Crystal	System	Method	Remark	Result
reaction Ni(CH3CH(CH3)NCHCHNC(CH3)CH3)(iPr-dad)* → Ni(iPr-dad)* + CH3CH(CH3)NCHCHNC(CH3)CH3* on Ni(111)	iPr-dad: 1,4-diisopropyl-1,4-diazabutadiene	RPBE//rev-vdW-DF2	this method puts whole depositions too far uphill; close to its periodic image, so may depend on the cell's size	reaction energy (each species adsorbed separately) -0.70 eV
AlF$_2$I(ads) → AlFI(ads) + F(ads) on Al-terminated Ni$_2$Al$_3$(10$\bar{1}$1)	-	RPBE//rev-vdW-DF2	this method puts whole depositions too far uphill	reaction energy (each species adsorbed separately) 0.21 eV
amorphous ZrSiO4	reaction Si-O + NH3 → Si-NH2 + H-O of one molecule with one Si-O bond, at one 1.68 Å bond picked for a low product, with the attacked Si bonded to 4 O, and the leaving O to 1 Si and 2 Zr at angles of 101° and 129° to the bond	r²SCAN+rVV10	this method missed its lab check on reaction energies; a learned potential made the glass; other bonds change too; the search is unsure in glasses with a metal	reaction energy (from the free gas and the empty glass, negative if favourable) -1.07 eV
HCOOH* → COOH* + H* on Rh(211) precovered with 2.8 CH$_2$CHCH$_2$/nm²	lateral cell area: 1.07 nm²	RPBE//rev-vdW-DF2	not checked against measurements	reaction energy (each species adsorbed separately) -0.52 eV
Al(CH$_3$CH(CH$_2$)CH$_3$)(acac)* → Al(acac)* + CH$_3$CH(CH$_2$)CH$_3$* on the Al/Ru-terminated RuAl(110) surface	acac: acetylacetonate	optB88-vdW//rev-vdW-DF2	this method puts whole depositions too far uphill	reaction energy (each species adsorbed separately) 0.26 eV
the reaction N2H4* → 2 NH2* on Ru(0001) precovered with 1.3 dmpd per nm²	1.59 nm² cell, dmpd: 2,4-dimethylpentadienyl	rev-vdW-DF2	not checked against measurements	reaction energy (each species adsorbed separately) -1.74 eV
β-Si3N4(0001) with 6.0 NH2 and 6.0 NH per nm²	etch step (*N)GeF3 + HF(g) → *NH + GeF4(g) (HF breaking the last Ge-N back bond; once the site has reacted with 2 HF; Ge in place of the reacting Si atom; the site also has a dative bond to *NH; the site also has a dative bond to *NH2), 1.50 nm² cell	HSE06-D3(BJ)//r²SCAN+rVV10 with a ωB97M-V cluster correction	not checked against measurements; other bonds change too; the by-product is still bonded; the reference surface relaxed to a lower form	reaction energy (from the separated reactants to the adsorbed products, before desorption) -0.86 eV; desorption energy of the gaseous product 1.47 eV
the reaction CH3CH2I* → C2H5* + I* on Pt(111)	-	r²SCAN+rVV10//rev-vdW-DF2	not checked against measurements	reaction energy (each species adsorbed separately) -1.41 eV